First-principles data

| Crystal | Space group | Case | Theory | Remark | Result |
|---|---|---|---|---|---|
| Zn2Cd2MgS5 | Cm | (010) facet, 3.9 Å thick film | PBEsol | - | surface energy σ 0.41 J/m² |
| HfTaNbWC4 | Cm | - | r²SCAN | - | B0 318 GPa |
| BaCaZnIn | F-43m | neutral Ba-on-Ca antisite, 32-atom cell, from the pure elements | HSE06 | doubtful: it includes the strain energy of another functional's geometry | formation enthalpy 0.35 eV |
| Ga2AuZnMgSr | C2/m | - | r²SCAN | - | average distance from Zn to its 3 nearest neighbors 2.524 angstrom; average distance from Au to its 3 nearest neighbors 2.583 angstrom |
| Au2Mg2Ca | I4/mmm | Cd_Ca defect, 1/5 substitution | HSE06 | - | substitutional energy 1.56 eV |
| GaFeMn | I4mm | Ni_Fe defect, doped with 11.1% nickel | PBEsol | doubtful | density of states within about 0.4 eV of the Fermi energy 0.813 states/eV per atom; spin polarisation near the Fermi level -0.24 %; total spin moment per cell 0.893 Bohr magnetons; maximum spin magnetic moment on a single atom 1.484 Bohr magnetons |
| HfPd2P2 | P-3m1 | (11-20) surface, 3.9 Å film | r²SCAN | - | WF 4.76 eV |
| Nb2Si | I4/mcm | (101) surface, 7.8 Å film | r2SCAN+SOC | - | WF 3.88 eV |